DFT results

| Formula | Symmetry | Case | Functional | Remark | Result |
|---|---|---|---|---|---|
| pristine TiN (100) facet | - | F atom (in F4W; bonded to W, and to Ti of the surface; one of 4 alike) of the adsorbed product of the step WF5* → WF4* + F* (earlier: WF6 dissociates at its bond to F), adsorbate coverage of 0.86 per nm² | PBEsol ΔSCF on r²SCAN+rVV10 geometries | not checked against measurements; the product may have lower forms | F 1s binding energy shift relative to F bonded to W in gas-phase WF6 (work function of the adsorbate-free surface added) -5.27 eV |
| Mo(110)-(2×1) with 0.5 ML of O in threefold hollow sites | - | F atom (bonded to C; one of 6 alike) of intact adsorbed hexafluoroacetylacetone (enol), adsorbate coverage of 0.89 per nm² | PBEsol ΔSCF on r²SCAN+rVV10 geometries | not checked against measurements; at best metastable, as a reacted form is lower | core-level F 1s binding-energy shift (relative to F bonded to C in gaseous Hhfac, a mean over 6 such atoms, after adding the adsorbate-free surface's work function) -1.89 eV |
| bare amorphous InGaZnO4 | - | F atom (in a molecule with no bond to the surface; bonded to C; one of 8 alike) of intact adsorbed octafluorocyclobutane, coverage 0.86 per nm² | PBEsol ΔSCF on r²SCAN+rVV10 geometries | not checked against measurements; one small patch, and a learned potential made the glass | chemical shift ΔEb of the fluorine 1s binding energy relative to fluorine bonded to carbon in C4F8 vapour -0.85 eV |
| pristine NiAl (110) facet | - | F atom (in C4F4; bonded to C; F-C 1.31 Å; one of 2 alike) of reacted hexafluorobutadiene (split into 2 × F (on Al) and C4F4 (on Al and Ni)), adsorbate coverage of 1.08 per nm² | RPBE ΔSCF on r²SCAN+rVV10 geometries | not checked against measurements; other products may be lower | ΔEB(F 1s) + Φ(adsorbate-free surface), relative to gaseous C4F6 F bonded to C at 1.31 Å -2.56 eV |
| dimerized Ge(100) (2×1) with a monolayer of H, one on each dimer atom | - | F atom (in HF, which has no bond to the surface; bonded to H; donating an H bond to F) of reacted F2 (split into HF (with H from the slab, with no bond to the surface) and F (on Ge)), adsorbate coverage of 0.78 per nm² | HSE06 ΔSCF on r²SCAN+rVV10 geometries | not checked against measurements; other products may be lower | F 1s binding energy minus that of F bonded to F in gaseous F2 -6.14 eV |
| pristine GaAs (110) facet | - | F atom (bonded to Ga of the surface; F-surface Ga 1.77 Å) of reacted NF3 (split into FN (on As and Ga) and 2 × F (on Ga)), adsorbate coverage of 0.74 per nm² | PBEsol ΔSCF on r²SCAN+rVV10 geometries | not checked against measurements; other products may be lower | chemical shift ΔEb of the fluorine 1s binding energy relative to fluorine bonded to nitrogen in NF3 vapour -6.68 eV |
| fluorite calcium fluoride | - | vacancy–Y complex (Vac(Ca)–Y(Ca)), charge -1, atom: F with 1 Y at 2.18 Å and 2 Ca at 2.32 Å, 2.2 Å from the defect | PBEsol ΔSCF on r²SCAN geometries | such values missed their lab check, which had only other elements | F 1s binding energy shift with respect to the pristine bulk -0.42 eV |
| bare Al(111) | - | F atom (bonded to 2 Al of the surface; one of 2 alike) of the adsorbed product of the step WF5* → WF4* + F* (earlier: WF6 dissociates at its bond to F), coverage 0.91 per nm² | PBEsol ΔSCF on r²SCAN+rVV10 geometries | not checked against measurements; not fully relaxed in its magnetic state; may be in another magnetic state; the product may have lower forms | F 1s binding energy shift relative to F bonded to W in gas-phase WF6 (work function of the adsorbate-free surface added) -3.30 eV |
| hydroxyl-covered monoclinic ZrO2(-111) with a bridging OH density of 4.5 × 10¹⁴ cm⁻² | - | F atom (bonded to W, and to Zr of the surface; one of 3 alike) of intact adsorbed WF6, adsorbate coverage of 0.75 per nm² | r²SCAN ΔSCF on r²SCAN+rVV10 geometries | not checked against measurements; a bond of the surface opens | chemical shift ΔEb of the fluorine 1s binding energy relative to fluorine bonded to tungsten in WF6 vapour -3.64 eV; F 1s CLS in the initial-state approximation, relative to F bonded to W in isolated WF6 molecules -2.26 eV; final-state effect on the F 1s core-electron binding energy shift from F bonded to W in gaseous WF6 -1.38 eV |
| clean (-111) face of HfO2 in the monoclinic phase | - | F atom (in C4F5; bonded to C; F-C 1.38 Å; one of 2 alike) of reacted hexafluorobutadiene (split into C4F5 (on Hf and O) and F (on Hf)), adsorbate coverage of 0.76 per nm² | HSE06 ΔSCF on r²SCAN+rVV10 geometries | not checked against measurements; other products may be lower | F 1s core-electron binding-energy shift relative to molecular C4F6 in the gas phase, F bound to C at 1.31 Å -2.77 eV |
| pristine Si0.5Ge0.5(100) with buckled dimers in a p(2×2) arrangement | - | F atom (in F3Si; bonded to Si; one of 3 alike) of reacted SiF4 (split into F3Si (on Ge) and F (on Si)), adsorbate coverage of 0.82 per nm² | r²SCAN ΔSCF on r²SCAN+rVV10 geometries | not checked against measurements; one random arrangement of the alloy; other products may be lower | chemical shift ΔEb of the fluorine 1s binding energy relative to fluorine bonded to silicon in SiF4 vapour -2.87 eV; F 1s CLS in the initial-state approximation, relative to F bonded to Si in isolated SiF4 molecules -0.62 eV; final-state effect on the F 1s core-electron binding energy shift from F bonded to Si in gaseous SiF4 -2.25 eV |
| AlN(10-10), with one OH on each top Al and one H on each top N | - | F atom (in F5W; bonded to W; one of 5 alike) of the adsorbed product of the step O-H* + WF6 → O-WF5* + HF, coverage 1.08 per nm² | PBEsol ΔSCF on r²SCAN+rVV10 geometries | not checked against measurements; the surface is metastable, as it has a lower form; the product may have lower forms | chemical shift ΔEb of the fluorine 1s binding energy relative to fluorine bonded to tungsten in WF6 vapour -2.53 eV |
| amorphous SiO2 surface with F at an areal density of 4.1 atoms/nm² | - | F atom (bonded to Hf; one of 4 alike) of intact adsorbed HfF4, adsorbate coverage of 0.69 per nm² | HSE06 ΔSCF on r²SCAN+rVV10 geometries | not checked against measurements; one small patch, and a learned potential made the glass; the surface is metastable, as it has a lower form | chemical shift ΔEb of the fluorine 1s binding energy relative to fluorine bonded to hafnium in HfF4 vapour -1.66 eV |
| cubic scandia | Ia-3 | vacancy–F complex (Vac(O)–F(O)), charge -3, atom: F with 4 Sc at 2.15 to 2.53 Å and 5 O at 2.69 to 2.78 Å, part of the defect | PBEsol ΔSCF on r²SCAN geometries | such values missed their lab check, which had only other elements | F 1s XPS chemical shift vs. F on the O site (q = +1) -1.44 eV |
| clean h-La2O3(0001) surface | - | F atom (bonded to 3 La of the surface; F-surface La 2.36 to 2.98 Å) of reacted XeF2 (split into Xe (on La) and 2 × F (on La)), adsorbate coverage of 0.83 per nm² | r²SCAN ΔSCF on r²SCAN+rVV10 geometries | not checked against measurements; other products may be lower; a little less sure, as it converged slowly | chemical shift ΔEb of the fluorine 1s binding energy relative to fluorine bonded to xenon in XeF2 vapour -3.14 eV; final-state effect on the F 1s core-electron binding energy shift from F bonded to Xe in gaseous XeF2 -1.10 eV |
| bare (111) surface of cubic bixbyite Y2O3 | - | F atom (in F5Mo; bonded to Mo; F-Mo 1.86 Å) of reacted MoF6 (split into F5Mo (on O and Y) and F (on Y)), adsorbate coverage of 0.52 per nm² | r²SCAN ΔSCF on r²SCAN+rVV10 geometries | not checked against measurements; other products may be lower; less sure, as electrons probably drifted into a level that the hole pulls down | chemical shift ΔEb of the fluorine 1s binding energy relative to fluorine bonded to molybdenum in MoF6 vapour -3.50 eV; final-state effect on the F 1s core-electron binding energy shift from F bonded to Mo in gaseous MoF6 -1.56 eV |
| Si(100)-(2×1), with one NH2 and one H on each dimer, and every NH2 on the same side of the row | - | F atom (in F4S, which has no bond to the surface; bonded to S; accepting an H bond from N; one of 2 alike) of reacted SF6 (split into F4S (with no bond to the surface) and 2 × F (on Si)), coverage 0.85 per nm² | PBEsol ΔSCF on r²SCAN+rVV10 geometries | not checked against measurements; other products may be lower | chemical shift ΔEb of the fluorine 1s binding energy relative to fluorine bonded to sulfur in SF6 vapour -4.51 eV |
| bare Cu(111) | - | F atom (bonded to Ta; F-Ta 1.88 Å; one of 4 alike) of intact adsorbed TaF5, coverage 1.14 per nm² | r²SCAN ΔSCF on r²SCAN+rVV10 geometries | not checked against measurements | ΔEB(F 1s) + Φ(adsorbate-free surface), relative to the average over 5 F bonded to Ta in gaseous TaF5 -3.43 eV; initial-state part of the F 1s shift (relative to F bonded to Ta in gaseous TaF5, a mean over 5 such atoms, after adding the adsorbate-free surface's work function) -0.66 eV; final-state (screening) part of the F 1s shift (relative to F bonded to Ta in gaseous TaF5, a mean over 5 such atoms, after adding the adsorbate-free surface's work function) -2.77 eV |
| bare (10-10) facet of hexagonal wurtzite ZnO | - | F atom (in F4W; bonded to W; one of 3 alike) of the adsorbed product of the step WF5* → WF4* + F* (earlier: WF6 dissociates at its bond to F), adsorbate coverage of 0.75 per nm² | PBEsol ΔSCF on r²SCAN+rVV10 geometries | not checked against measurements; the product may have lower forms; less sure, as electrons probably drifted into a level that the hole pulls down | chemical shift ΔEb of the fluorine 1s binding energy relative to fluorine bonded to tungsten in WF6 vapour -2.94 eV |
| bare GaN(10-10) | - | F atom (bonded to Si; one of 2 alike) of intact adsorbed SiF4, coverage 1.01 per nm² | PBEsol ΔSCF on r²SCAN+rVV10 geometries | not checked against measurements; partly dissociated, with a bond stretched by over 18% | chemical shift ΔEb of the fluorine 1s binding energy relative to fluorine bonded to silicon in SiF4 vapour -3.08 eV |
| ZrSiO4 | I41/amd | F on O's site next to Y on Zr's site, charge 0, atom: F with 1 Si at 1.66 Å, 1 Y at 2.33 Å and 1 Zr at 2.49 Å, part of the defect | r²SCAN ΔSCF | such values missed their lab check, which had only other elements | F 1s XPS chemical shift vs. F on the O site (q = +1) -0.30 eV; initial-state term of ΔEB(F 1s) (reference: F on the O site, defect charge +1) -0.40 eV; final-state relaxation contribution to the F 1s BE shift (reference: F on the O sublattice at charge +1) 0.10 eV |
| clean Ir(111) surface | - | F atom (bonded to Ir of the surface) of the adsorbed product of the step WF6 → WF5* + F*, adsorbate coverage of 0.98 per nm² | RPBE ΔSCF on r²SCAN+rVV10 geometries | not checked against measurements; the product may have lower forms | F 1s binding energy shift relative to F bonded to W in gas-phase WF6 (work function of the adsorbate-free surface added) -5.92 eV |
| Ru(0001), with a quarter layer of O in hcp hollows (2×2) | - | F atom (in F5W; bonded to W; F-W 1.87 Å) of the adsorbed product of the step WF6 → WF5* + F*, coverage 0.99 per nm² | PBEsol ΔSCF on r²SCAN+rVV10 geometries | not checked against measurements; the product may have lower forms | F 1s binding energy shift relative to F bonded to W in gas-phase WF6 (work function of the adsorbate-free surface added) -3.89 eV |
| rhombohedral LaAlO3 | R-3c | F on O's site next to Mg on Al's site, charge 0, atom: F with 1 Al at 1.94 Å, 1 Mg at 2.02 Å and 4 La at 2.59 to 2.91 Å, part of the defect | PBEsol ΔSCF on r²SCAN geometries | such values missed their lab check, which had only other elements | F 1s XPS chemical shift vs. F on the O site (q = +1) -0.17 eV |